DFT results

zinc-blende GaSb, v_Sb-Ga_Sb pair by hybrid DFT (HSE06) (remark: Ga_Sb–v_Sb can rearrange into a lower defect; v_Sb can rearrange into a lower defect) → binding energy (EF at midgap, energy released on pairing) 0.67 eV